Computed values

crystal, case, functional, remark, result
HI adsorbed on Al/Co-terminated CoAl(110), -, optB88-vdW//rev-vdW-DF2, the same calculation in rev-vdW-DF2 missed its lab check, energy of adsorption (negative = exothermic) -0.63 eV
amorphous InGaZnO4 with a low mass density of 5.24 g cm⁻³, "In atom (with a share of the trapped electrons; neighbours O at 2.06, 2.10, 2.24 and 2.60 Å; nearest metal In at 2.78 Å; 4.71 Å from the defect) at interstitial H (charge -1; as a hydroxyl; nearest metals Zn at 2.3 Å, Zn at 2.6 Å, In at 2.9 Å, In at 3.0 Å and In at 3.3 Å)", r2SCAN, "a learned potential made the glass; metals trap two of the electrons, and in HSE06 such forms are almost never as stable as charge +1", number of s electrons gained within the atom's sphere on introducing the defect 0.10